Simulation summary

amorphous HfO2 with 6.7×10¹⁴ OH/cm², reaction MoCl5 → MoCl4* + Cl* at a full inhibitor layer of trimethoxy(propyl)silane (bound by Si(nPr)(OMe)3 + H* → SiC5H13O2* + CH4O; 2.5 per nm²), 1.19 nm² supercell by HSE06-D3(BJ)//r2SCAN+rVV10 (remark: not checked against measurements; from a constrained structure, not a true saddle; one patch of a glass that a learned potential made) → ETS relative to the separated reactants 0.42 eV, change in transition-state energy due to the inhibitor (inhibited − uninhibited, most favorable site on each) 3.32 eV